Simulation summary

Q: What does DFT (r2SCAN) give for CsK2Bi (Fm-3m)?
A: The density is 4.107 g/cm3, the average nearest-neighbor distance is 3.807 Å, the lattice constant a is 8.791 Å and the ⟨dNN⟩ (Bi site, 8-fold coordination) is 3.807 Å.

Task: estimate the DFT (r2SCAN) result for Cs2BaCa2Se4 (No. 12).
Answer: density 3.730 g/cm3, average nearest-neighbor distance 3.071 Å, lattice constant a 18.00 Å, lattice parameter b 4.855 Å, c 8.592 Å and conventional-cell β 108.6 °

Task: estimate the DFT (r2SCAN) result for Ir7Ga (No. 225).
Answer: density 20.73 g/cm3, average nearest-neighbor distance 2.716 Å, lattice constant a 7.683 Å and ⟨dNN⟩ (Ir site, 12-fold coordination) 2.716 Å

Task: estimate the rVV10 result for Sn3S5Te (P31m).
Answer: density 4.672 g/cm3, average nearest-neighbor distance 2.644 Å, lattice constant a 6.626 Å, c 6.020 Å and ⟨dNN⟩ (Sn site, 6-fold coordination) 2.695 Å

Q: What does DFT (r2SCAN) give for CaCu2GeSi (I4mm)?
A: The density is 5.352 g/cm3, the average nearest-neighbor distance is 2.533 Å, the lattice constant a is 4.077 Å, the c is 10.00 Å and the ⟨dNN⟩ (Cu site, 4-fold coordination) is 2.410 Å.

Task: estimate the DFT (r2SCAN) result for LaY2Ga (P4/mmm).
Answer: density 5.500 g/cm3, average nearest-neighbor distance 3.212 Å, lattice constant a 3.562 Å, c 9.196 Å and ⟨dNN⟩ (Ga site, 12-fold coordination) 3.250 Å

Q: What does DFT-PBEsol give for Y2Mn3FeAl4C2 (No. 69)?
A: The density is 5.367 g/cm3, the average nearest-neighbor distance is 2.224 Å, the lattice constant a is 7.726 Å, the lattice parameter b is 7.743 Å, the c is 10.97 Å and the average distance from Mn to its 2 nearest neighbors is 1.937 Å.

Task: estimate the DFT-PBEsol result for Ca2ScTaO6 (No. 87).
Answer: density 5.475 g/cm3, average nearest-neighbor distance 2.075 Å, lattice constant a 5.515 Å, c 8.020 Å and ⟨dNN⟩ (Ca site, 8-fold coordination) 2.598 Å

Task: estimate the DFT (r2SCAN) result for Ru2Ni (No. 139).
Answer: density 11.42 g/cm3, average nearest-neighbor distance 2.600 Å, lattice constant a 2.643 Å, c 10.85 Å and ⟨dNN⟩ (Ni site, 12-fold coordination) 2.616 Å

Task: estimate the DFT (r2SCAN) result for InGaAsBi (P3m1).
Answer: density 6.445 g/cm3, average nearest-neighbor distance 2.585 Å, lattice constant a 4.388 Å, c 7.238 Å and ⟨dNN⟩ (As site, 4-fold coordination) 2.626 Å

Q: What does r2SCAN+D3(BJ) give for Ta3TeS (No. 63)?
A: The density is 11.32 g/cm3, the average nearest-neighbor distance is 2.618 Å, the lattice constant a is 4.737 Å, the lattice parameter b is 18.28 Å, the c is 4.763 Å and the average distance from Te to its 5 nearest neighbors is 2.935 Å.

Task: estimate the DFT (r2SCAN) result for SrSi2 (R-3m).
Answer: density 3.295 g/cm3, average nearest-neighbor distance 2.675 Å, lattice constant a 3.956 Å, c 32.08 Å and minimum distance from Sr to any other atom 3.152 Å
In experiments on SrSi2 (phase not stated), the density is 3.35 g/cm³ (cubic).

Task: estimate the DFT (r2SCAN) result for Hf3MoN4 (No. 139).
Answer: density 12.66 g/cm3, average nearest-neighbor distance 2.210 Å, lattice constant a 4.498 Å, c 8.913 Å and ⟨dNN⟩ (Mo site, 6-fold coordination) 2.261 Å

Q: What does DFT (r2SCAN) give for Mg4SeTe3 (Cmmm)?
A: The density is 4.679 g/cm3, the average nearest-neighbor distance is 2.880 Å, the lattice constant a is 8.252 Å, the lattice parameter b is 11.65 Å, the c is 4.127 Å and the ⟨dNN⟩ (Mg site, 6-fold coordination) is 2.917 Å.

Task: estimate the DFT (r2SCAN) result for ordered Si0.25Ge0.75C (No. 215).
Answer: density 5.302 g/cm3, average nearest-neighbor distance 1.928 Å, lattice constant a 4.516 Å, average distance from Si to its 4 nearest neighbors 1.900 Å and average distance from Ge to its 4 nearest neighbors 1.975 Å

Q: What does DFT (r2SCAN) give for Ta2Ge3 (No. 139)?
A: The density is 11.79 g/cm3, the average nearest-neighbor distance is 2.763 Å, the lattice constant a is 3.376 Å, the c is 14.33 Å and the ⟨dNN⟩ (Ta site, 14-fold coordination) is 2.964 Å.

Task: estimate the DFT (r2SCAN) result for NaAgTl2S2Se2 (C2).
Answer: density 5.543 g/cm3, average nearest-neighbor distance 2.598 Å, lattice constant a 8.689 Å, lattice parameter b 11.77 Å, c 6.087 Å and conventional-cell β 132.8 °

Q: What does DFT (r2SCAN) give for TiNbRu (No. 107)?
A: The density is 8.478 g/cm3, the average nearest-neighbor distance is 2.693 Å, the lattice constant a is 3.112 Å, the c is 9.782 Å and the ⟨dNN⟩ (Ti site, 14-fold coordination) is 2.925 Å.

Q: What does DFT (r2SCAN) give for B1 sodium chloride ((110)-plane biaxial strain: +1.6%)?
A: The density is 2.180 g/cm3, the average nearest-neighbor distance is 2.801 Å, the minimum distance from Cl to its nearest neighbors is 2.801 Å, the longest Cl bond length in the first coordination shell is 2.838 Å and the ε⊥ (normal to the (110) plane) is -1.014 %.
In experiments on unstrained NaCl (rock salt, Fm-3m), the density is 2.17 g/cm³.

Q: What does DFT (r2SCAN) give for ordered Hg0.5Cd0.25Zn0.25Te (No. 82)?
A: The density is 6.744 g/cm3, the average nearest-neighbor distance is 2.726 Å, the lattice constant a is 6.449 Å, the c is 12.90 Å and the ⟨dNN⟩ (Hg site, 4-fold coordination) is 2.846 Å.

Q: What does DFT (r2SCAN) give for SrAuAs (No. 194)?
A: The density is 8.017 g/cm3, the average nearest-neighbor distance is 2.847 Å, the lattice constant a is 4.488 Å, the c is 8.535 Å and the ⟨dNN⟩ (Au site, 3-fold coordination) is 2.591 Å.

Task: estimate the DFT (r2SCAN) result for B4AsSb3 (No. 160).
Answer: density 5.902 g/cm3, average nearest-neighbor distance 2.191 Å, lattice constant a 3.637 Å, c 35.61 Å and ⟨dNN⟩ (B site, 4-fold coordination) 2.227 Å

Task: estimate the DFT (r2SCAN) result for Nb5Si (No. 65).
Answer: density 7.925 g/cm3, average nearest-neighbor distance 2.781 Å, lattice constant a 4.370 Å, lattice parameter b 13.58 Å, c 3.480 Å and ⟨dNN⟩ (Nb site, 14-fold coordination) 3.017 Å

Task: estimate the DFT (r2SCAN) result for TaV (No. 123) (superlattice with a 3 + 3 repeat).
Answer: density 12.20 g/cm3, average nearest-neighbor distance 2.703 Å, lattice constant a 3.162 Å, c 9.470 Å, average distance from Ta to its 8 nearest neighbors 2.812 Å and average distance from V to its 8 nearest neighbors 2.667 Å

Q: What does DFT (r2SCAN) give for MnCo2Sn4 (R-3m)?
A: The density is 9.142 g/cm3, the average nearest-neighbor distance is 2.621 Å, the lattice constant a is 4.409 Å, the c is 20.97 Å and the average distance from the Sn site to its first coordination shell is 2.849 Å.

Q: What does DFT-PBEsol give for GdYO2F2 (No. 12)?
A: The density is 6.612 g/cm3, the average nearest-neighbor distance is 2.309 Å, the lattice constant a is 12.86 Å, the lattice parameter b is 3.805 Å, the c is 6.590 Å and the conventional-cell β is 99.82 °.

Task: estimate the DFT (r2SCAN) result for Ag2CuAl3 (No. 164).
Answer: density 6.543 g/cm3, average nearest-neighbor distance 2.655 Å, lattice constant a 4.424 Å, c 5.394 Å and ⟨dNN⟩ (Ag site, 8-fold coordination) 2.719 Å

Task: estimate the DFT (r2SCAN) result for Pb3ZnSe4 (P4/mmm).
Answer: density 7.602 g/cm3, average nearest-neighbor distance 2.775 Å, lattice constant a 4.294 Å, c 11.88 Å and ⟨dNN⟩ (Zn site, 6-fold coordination) 2.880 Å

Q: What does DFT (r2SCAN) give for HfSnO4 (C2/c)?
A: The density is 8.825 g/cm3, the average nearest-neighbor distance is 2.026 Å, the lattice constant a is 6.840 Å, the lattice parameter b is 10.55 Å, the c is 5.047 Å and the conventional-cell β is 131.7 °.

Task: estimate the DFT (r2SCAN) result for LaAu2Pt3 (No. 65).
Answer: density 15.77 g/cm3, average nearest-neighbor distance 2.784 Å, lattice constant a 5.493 Å, lattice parameter b 9.471 Å, c 4.526 Å and ⟨dNN⟩ (Au site, 8-fold coordination) 2.767 Å

Q: What does DFT (r2SCAN) give for Ag2ZnPbTe4 (No. 82)?
A: The density is 6.280 g/cm3, the average nearest-neighbor distance is 2.716 Å, the lattice constant a is 6.452 Å, the c is 12.69 Å and the ⟨dNN⟩ (Te site, 4-fold coordination) is 2.781 Å.

Q: What does hybrid DFT (HSE06) give for K3Co2BiO6 (No. 12) (remark: not the ground state)?
A: The density is 5.484 g/cm3, the average nearest-neighbor distance is 2.269 Å, the lattice constant a is 5.588 Å, the lattice parameter b is 9.695 Å, the c is 6.314 Å and the conventional-cell β is 107.0 °.